Simulation summary

| Crystal | Case | Theory | Remark | Thermodynamic transition level ε(+2/0) relative to the valence band maximum of amorphous Al₂O₃ [eV] |
|---|---|---|---|---|
| an O vacancy near the interface of amorphous Al2O3 on amorphous SiO2 | 5.2 Å into the amorphous Al2O3 from interface 1 | TASK | one site in one model; a nearby site is lower; a lower state of another sort isn't counted; includes a wider rearrangement of the stack; a lower structure may be missing; the same calculation in HSE06 missed its lab check | 3.88 |